formula & case & method & remark & result \\
\hline
oxygen vacancy with incorporated fluorine near the interface between amorphous Al$_2$O$_3$ and the amorphous InGaZnO$_4$ beneath it & within non-crystalline InGaZnO$_4$, 2.5 Å from interface no. 2 & r2SCAN & one site in one model; not checked against measurements & energy required to remove the F atom to a free atom, with the Fermi level at the CBM of amorphous InGaZnO$_4$ 5.17 eV \\
oxygen vacancy with incorporated fluorine near the interface of amorphous SiO$_2$ on amorphous InGaZnO$_4$, model 2 & within non-crystalline InGaZnO$_4$, 3.4 Å from interface no. 2 & HISS & one site in one model; not checked against measurements & energy released on binding a free F atom, with the defect in charge state +1 both before and after 6.00 eV; energy required to remove the F atom to a free atom, with the Fermi level at the CBM of amorphous InGaZnO$_4$ 5.13 eV \\
a C dangling bond (backed by three Si) with added F near the interface of SiO2 on the polar faces of 4H-SiC & 1.0 Å into the 4H-SiC from interface 2, the C face, (000-1), of 4H-SiC against SiO2 & HSE06 & one site in one model; the site was built around H, so may be tight; a lower structure may be missing; not checked against measurements & energy released on binding a free F atom, with the defect in charge state 0 both before and after 3.76 eV; F binding energy E$_b$ (vs. free atom, positive = bound, E$_F$ at the 4H-SiC VBM) 3.76 eV; F binding energy E$_b$ (free-atom reference, positive if bound, E$_F$ at 4H-SiC midgap) 3.76 eV; E$_{bind}$(F) (isolated-atom reference, exothermic positive, E$_F$ = E$_{CBM}$ of 4H-SiC) 2.39 eV \\